{"formula": "SiZrO4", "sg": "P-4m2", "case": "P = 3 GPa", "xc": "PBEsol", "a-axis length [Å]": 3.306, "unit-cell parameter c [Å]": 5.387, "mass per unit volume [g/cm3]": 5.170, "average nearest-neighbor distance [Å]": 1.878, "Si-site bond length averaged over the 4 nearest neighbours [Å]": 1.813, "experiment": "SiZrO4 (zircon, I41/amd) at ambient pressure: density 4.7 g/cm³ (298 K)"}
{"formula": "BeCd3Hg3S7", "sg": "R3m", "xc": "PET-OMat-S (machine-learned potential)", "softest optical mode frequency at q = 0 (negative if unstable) [cm^-1]": 17.73}
{"formula": "MgZn3O4", "sg": "P3m1", "case": "-2.4% biaxial strain in the (0001) plane", "xc": "PBE+D3(BJ)", "conduction-band effective mass [m_0]": 0.22}
{"formula": "Ti2FeSeS2", "sg": "C2", "xc": "r2SCAN", "average DOS within approximately ±0.4 eV of the Fermi level [states/eV per atom]": 0.560, "largest single-site spin moment (m_max) [Bohr magnetons]": 2.996}